Calculated properties

| Compound | Space group | Method | Result |
|---|---|---|---|
| BaSr3Mg | C2/m, No. 12 | r²SCAN | mean Bader basin volume (Ba) 59.7 Å³; mean Bader basin volume (Sr) 42.6 Å³; mean Bader basin volume (Mg) 63.6 Å³ |
| TiPt9Al2 | P4/mmm | r²SCAN | mean Bader basin volume (Ti) 8.6 Å³; mean Bader basin volume (Pt) 17.6 Å³; mean Bader basin volume (Al) 5.3 Å³ |
| ScCu2Ge2 | I4/mmm, No. 139 | r²SCAN | mean Bader basin volume (Sc) 12.0 Å³; mean Bader basin volume (Cu) 13.6 Å³; mean Bader basin volume (Ge) 19.5 Å³ |
| CaW2O6 | P1, No. 1 | r2SCAN+U | mean Bader basin volume (Ca) 11.5 Å³; mean Bader basin volume (W) 9.6 Å³; mean Bader basin volume (O) 13.6 Å³ |
| Ag2SeBr5 | Cmcm, No. 63 | r2SCAN+rVV10 | mean Bader basin volume (Ag) 20.4 Å³; mean Bader basin volume (Se) 18.5 Å³; mean Bader basin volume (Br) 33.0 Å³ |
| SrAu2ZnSi | I-4m2, No. 119 | r²SCAN | mean Bader basin volume (Sr) 18.9 Å³; mean Bader basin volume (Au) 27.0 Å³; mean Bader basin volume (Zn) 14.5 Å³; mean Bader basin volume (Si) 17.0 Å³ |
| V2Rh2Au | P4/mbm, No. 127 | r²SCAN | mean Bader basin volume (V) 9.8 Å³; mean Bader basin volume (Rh) 17.1 Å³; mean Bader basin volume (Au) 19.8 Å³ |
| Fe2NiGe2 | Pmma, No. 51 | r²SCAN | mean Bader basin volume (Fe) 10.9 Å³; mean Bader basin volume (Ni) 12.2 Å³; mean Bader basin volume (Ge) 15.9 Å³ |
| alpha-dineodymium trisulfide | - | r²SCAN | mean Bader basin volume (Nd) 18.7 Å³; mean Bader basin volume (S) 27.4 Å³ |
| C8H20AuF6N4P | C2/m, No. 12 | r2SCAN+rVV10 | mean Bader basin volume (N) 11.9 Å³; mean Bader basin volume (H) 5.8 Å³; mean Bader basin volume (Au) 30.4 Å³; mean Bader basin volume (C) 8.6 Å³; mean Bader basin volume (P) 2.1 Å³; mean Bader basin volume (F) 14.6 Å³ |
| Ba3Tm4O9 | R32, No. 155 | r²SCAN | mean Bader basin volume (Ba) 25.0 Å³; mean Bader basin volume (Tm) 12.5 Å³; mean Bader basin volume (O) 15.1 Å³ |
| Zr3RhAl3 | Cmcm, No. 63 | r²SCAN | mean Bader basin volume (Zr) 17.0 Å³; mean Bader basin volume (Rh) 27.4 Å³; mean Bader basin volume (Al) 17.1 Å³ |